{"formula": "rutile SnO2", "sg": "P42/mnm", "case": "Sb on Sn's site next to Zn on Sn's site, charge 0, spin 1/2, about Cs symmetry, nucleus: Sb with 6 O at 1.94 to 2.03 Å, part of the defect, 4.99 Å from the atom with the most spin", "xc": "PBEsol on HSE06 geometries", "remark": "the isotropic part lacks core polarization; in a test radical the isotropic part was over 25% off the all-electron value", "isotropic ¹²¹Sb hyperfine coupling a [MHz]": -5.05, "axial ¹²¹Sb hyperfine coupling b (A∥ = a + 2b) [MHz]": 0.14}